Relaxed structures from a DFT study of the aqueous cleavage of the Ga-N bond of Ga(OH)F(H2O)-NHGa(OH)2(H2O) (a cluster model of GaN) by H2O2 (keeping its O-O bond); 3 further explicit waters

They can include metastable forms and fragments. Learned potentials proposed many of the starting structures.

The reactants' complex (1 F, 2 Ga, 16 H, 1 N and 10 O atoms, singlet), relaxed in B3LYP-D4 in a continuum of water:
30
pbc="F F F"
O -2.258 1.079 0.885
Ga -0.659 1.769 0.278
O -0.248 3.522 0.617
O -0.806 1.53 -1.633
N 0.874 0.7 0.861
Ga 1.403 -0.924 -0.073
O 2.502 -0.462 -1.476
O -0.076 -1.974 -0.451
F 2.378 -1.869 1.189
O 0.947 -2.054 3.462
O 0.143 -0.858 3.392
O -1.774 -1.487 1.664
O -1.749 -0.823 -2.183
O 1.519 1.654 -2.767
H -2.634 1.613 1.601
H -0.966 4.12 0.36
H 0.079 1.603 -2.13
H -1.219 0.637 -1.89
H 1.692 1.32 0.887
H 2.721 -1.214 -2.048
H 0.16 -2.89 -0.664
H -0.622 -1.135 2.8
H 1.517 -1.99 2.656
H -1.214 -1.784 0.908
H -2.033 -0.565 1.406
H 0.707 0.413 1.838
H -1.172 -1.333 -1.549
H -2.655 -0.934 -1.855
H 1.502 1.492 -3.723
H 1.942 0.844 -2.362

The products' complex (1 F, 2 Ga, 16 H, 1 N and 10 O atoms, singlet), relaxed in B3LYP-D4 in a continuum of water:
30
pbc="F F F"
O 0.609 0.275 2.375
Ga 1.326 1.01 0.814
O 1.607 -0.412 -0.351
O 2.806 2.016 1.236
N -0.142 2.109 0.054
Ga -1.809 -1.597 -0.252
O -2.925 -2.986 0.125
O -0.054 -2.227 0.135
F -1.706 -1.172 -2.037
O -2.128 0.067 0.538
O -2.043 -0.115 1.983
O 0.586 -0.05 -2.924
O 0.477 -2.385 2.685
O 0.484 2.68 -2.754
H 0.799 0.806 3.163
H 1.403 -0.195 -1.287
H 3.268 2.331 0.444
H -0.246 3.032 -3.284
H -0.314 2.957 0.602
H -3.852 -2.705 0.159
H 0.105 -2.43 1.113
H 0.669 -1.495 -0.092
H 0.026 2.391 -0.929
H -1.079 0.065 2.169
H 0.931 -0.53 -3.692
H -0.266 -0.486 -2.693
H 0.627 -1.401 2.683
H 1.343 -2.782 2.865
H -0.996 1.523 0.094
H 0.495 1.712 -2.942

An intermediate (1 F, 2 Ga, 16 H, 1 N and 10 O atoms, singlet), relaxed in B3LYP-D4 in a continuum of water:
30
pbc="F F F"
O 2.611 -1.211 -0.042
Ga 1.308 -0.112 0.661
O 1.711 0.745 2.239
O 0.954 1.334 -0.564
N -0.338 -1.17 0.657
Ga -0.967 -1.783 -1.089
O -2.186 -0.575 -1.756
O -1.572 1.801 -0.63
F -1.687 -3.444 -0.847
O 1.463 -2.847 -1.782
O 0.453 -1.946 -2.317
O -0.327 1.902 3.544
O -2.18 0.865 1.87
O 1.55 0.417 -2.924
H 3.425 -0.746 -0.285
H 2.211 0.175 2.843
H -0.044 1.584 -0.587
H -0.219 2.861 3.456
H -0.206 -1.985 1.266
H -2.345 -0.68 -2.706
H -1.861 1.581 0.289
H -1.852 1.001 -1.148
H 1.983 -2.247 -1.169
H 1.044 0.81 -3.652
H 0.461 1.506 3.08
H -1.583 1.289 2.541
H -3.073 0.899 2.243
H -1.082 -0.603 1.098
H 1.153 -0.486 -2.779
H 1.195 1.065 -1.513

The products' complex (1 F, 2 Ga, 16 H, 1 N and 10 O atoms, singlet), relaxed in B3LYP-D4 in a continuum of water:
30
pbc="F F F"
O 0.169 0.195 2.393
Ga 1.325 0.761 1.036
O 1.222 -0.002 -0.781
O 2.861 1.755 1.295
N -0.046 2.212 0.515
Ga -2.197 -0.776 -1.047
O -2.095 0.221 -2.604
O -0.653 -1.812 -0.878
F -3.638 -1.904 -1.064
O -2.353 0.401 0.398
O -2.282 -0.389 1.624
O 0.2 1.606 -2.59
O 0.719 -2.959 1.167
O 2.471 -0.982 1.461
H 0.533 -0.529 2.92
H 0.915 0.641 -1.493
H 2.713 2.697 1.133
H 3.211 -1.112 0.847
H -0.959 1.733 0.432
H -2.895 0.743 -2.765
H -0.558 -2.438 -1.612
H 0.57 -0.774 -0.84
H -0.135 2.941 1.227
H -1.344 -0.195 1.936
H 0.607 1.553 -3.468
H -0.682 1.144 -2.673
H 0.177 -3.043 1.966
H 0.118 -2.569 0.483
H 0.15 2.669 -0.379
H 1.879 -1.787 1.362

The reactants' complex (1 F, 2 Ga, 16 H, 1 N and 10 O atoms, singlet), relaxed in B3LYP-D4 in a continuum of water:
30
pbc="F F F"
O -2.312 0.333 -0.217
Ga -0.774 1.376 -0.119
O -0.823 3.191 -0.461
O -0.314 0.789 -2.058
N 0.962 0.675 0.515
Ga 1.271 -1.25 0.528
O -0.095 -2.381 0.008
O 2.745 -1.493 -0.553
F 1.552 -1.587 2.326
O -1.233 -1.741 -2.256
O -2.614 -1.685 -1.83
O -0.638 -0.319 3.437
O -1.29 1.791 1.923
O 2.28 0.302 -2.565
H -2.803 0.326 0.617
H -0.636 3.369 -1.393
H 0.661 0.708 -2.258
H -0.677 -0.121 -2.234
H 1.69 1.086 -0.079
H -0.817 -2.404 0.654
H 2.862 -2.413 -0.836
H -2.596 -0.902 -1.191
H -0.759 -2.06 -1.42
H -0.51 -0.134 4.38
H 0.18 -0.779 3.149
H 1.14 1.035 1.457
H -1.042 1.04 2.537
H -0.852 2.582 2.274
H 2.537 -0.369 -1.88
H 2.905 1.034 -2.453

The reactants' complex (1 F, 2 Ga, 16 H, 1 N and 10 O atoms, singlet), relaxed in B3LYP-D4 in a continuum of water:
30
pbc="F F F"
O 2.568 -0.683 2.714
Ga 1.052 -0.2 1.783
O -0.524 -0.302 2.772
O 1.28 1.546 1.141
N 0.778 -1.248 0.136
Ga -0.442 -0.548 -1.245
O -1.843 0.59 -0.495
O -1.095 2.735 0.784
F -1.661 -2.025 -1.07
O -2.734 -2.201 1.307
O -2.769 -0.788 1.602
O -0.196 -0.761 -3.072
O 0.693 1.193 -1.416
O 2.252 0.284 -3.467
H 2.473 -1.552 3.131
H -0.395 -0.705 3.644
H -0.982 3.524 0.232
H 1.392 -0.207 -3.539
H 1.701 -1.374 -0.294
H -2.327 0.098 0.229
H -0.173 2.425 0.997
H -1.555 1.466 -0.071
H -2.331 -2.217 0.396
H 2.293 0.851 -4.251
H -0.565 -1.602 -3.378
H 1.427 1.058 -2.065
H 1.085 1.452 -0.536
H 0.462 -2.189 0.391
H -1.899 -0.636 2.112
H 2.034 2.012 1.53

An intermediate (1 F, 2 Ga, 16 H, 1 N and 10 O atoms, singlet), relaxed in B3LYP-D4 in a continuum of water:
30
pbc="F F F"
O -0.222 2.903 0.852
Ga -0.639 1.311 0.049
O -1.618 1.289 -1.515
O -1.799 0.247 1.203
N 0.93 0.163 -0.112
Ga 0.488 -1.771 -0.125
O 1.652 -2.982 -0.876
O -1.361 -2.019 0.082
F 0.88 -2.046 1.719
O -0.049 -1.451 -2.378
O -1.396 -1.052 -2.688
O 1.476 0.54 -3.223
O 1.129 2.122 3.159
O -0.305 -0.315 3.304
H -0.998 3.47 0.977
H -1.358 1.991 -2.13
H -1.365 0.11 2.1
H -1.794 -0.696 0.79
H 1.573 0.349 0.664
H 2.214 -3.366 -0.187
H -1.802 -1.997 -0.784
H 1.432 0.411 -0.973
H 0.523 -0.751 -2.814
H -1.49 -0.149 -2.242
H 0.948 1.306 -3.5
H 2.095 0.383 -3.954
H 0.681 1.264 3.309
H 0.663 2.486 2.372
H 0.172 -1.032 2.81
H -0.659 -0.723 4.109

An intermediate (1 F, 2 Ga, 16 H, 1 N and 10 O atoms, singlet), relaxed in B3LYP-D4 in a continuum of water:
30
pbc="F F F"
O 1.672 -3.635 1.08
Ga 0.658 -2.101 1.069
O -0.892 -2.39 0.048
O 0.293 -1.375 2.76
N 1.348 -0.513 0.173
Ga 0.191 1.158 0.057
O 1.708 2.287 0.331
O -1.586 0.099 0.256
F -0.996 2.656 -0.001
O 0.022 1.11 2.253
O 1.203 1.729 2.816
O -0.53 -1.541 -2.525
O 0.118 0.974 -1.965
O -1.673 2.917 -2.541
H 2.374 -3.592 1.745
H -1.435 -3.149 0.307
H -0.398 -1.835 3.259
H 0.095 0.126 2.558
H 2.209 -0.215 0.641
H 1.467 3.212 0.174
H -1.598 2.98 -1.559
H -1.512 -0.898 0.134
H 1.636 -0.763 -0.777
H 1.621 2.074 1.963
H 0.192 -2.033 -2.945
H -0.656 -1.964 -1.638
H -0.132 0.042 -2.243
H -0.548 1.593 -2.367
H -2.581 2.623 -2.711
H -2.27 0.42 -0.352
